compound	space group	system	theory	remark	result
gaseous SbFCl⁻	-	singlet, anion of: chlorofluoroantimony	ωB97M-V//ωB97X-D3(BJ)	a ground state's spin is unsure	electronic energy of the triplet relative to the singlet 0.14 eV
fcc Ir	Fm-3m, No. 225	substitutional Ag	DFT-PBEsol	this method missed its lab check	relaxation volume 2.0 Å³; slope of the formation energy with tensile biaxial strain in the (111) plane -73 meV/%; slope of the formation energy with tensile strain under uniaxial stress along [100] -21 meV/%
RuAl	Pm-3m	Mn on Al's site	PBEsol + defect scattering theory	not checked against measurements	residual resistivity in the dilute limit 4.83 μΩ cm per at.%
free-standing (111) slab of polar orthorhombic (Pca21) HfO₂ with 5 cation layers	-	polar direction c, strained +1.5% along both in-plane directions, no surface passivation	r²SCAN+rVV10	the same calculation in HSE06 missed its lab check; the k-mesh can miss a band edge	ionisation energy (from the bulk band edge, polarization's positive face) 6.44 eV; ionisation energy (from the bulk band edge, polarization's negative face) 8.25 eV
2H-AlN	-	C-for-N substitution adjacent to an Al vacancy, charge -1, spin 1/2, about Cs symmetry, nucleus: Al with 4 N at 1.80 to 1.91 Å, 3.79 Å from the atom with the most spin, mean of 2 alike	hybrid DFT (HSE06)	this charge is never the stable one; the isotropic part lacks core polarization	isotropic ²⁷Al hyperfine coupling a -2.93 MHz; axial ²⁷Al hyperfine coupling b (A∥ = a + 2b) 0.30 MHz
N-doped 3C-SiC (F-43m) with 3.12% of the C sites substituted (1.5×10²¹ cm⁻³)	-	neutral dopants on a regular lattice, r2SCAN cell of the dopant-free crystal, SOC off	DFT (r2SCAN)	the same calculation in HSE06 missed its lab check	calculated change in the band gap (undoped host with as many electrons in jellium) -0.013 eV; optical effective mass (undoped host with as many electrons in jellium) 0.371 m_e; unscreened plasma energy (undoped host with as many electrons in jellium) 2.37 eV
chlorine-passivated Si₀.₅Ge₀.₅(100)-(2×1) surface with a single Cl on every dimer atom	-	lateral cell area: 1.22 nm²	r²SCAN+rVV10	one random arrangement of the alloy	highest occupied level of the slab (relative to vacuum) -6.31 eV; lowest unoccupied level of the slab (relative to vacuum) -4.83 eV
self-trapped holes (a peroxide at charge +2) in amorphous In2O3	-	on atoms within a few Å of an O site at the top of the valence band, originally bonded to In at 2.09 Å, In at 2.15 Å, In at 2.25 Å	HISS	a learned potential made the glass; not checked against measurements, and a related check on crystals missed; one site in one model	transition level below conduction band (+2/0) 1.62 eV; transition level above valence band (+2/0) 1.46 eV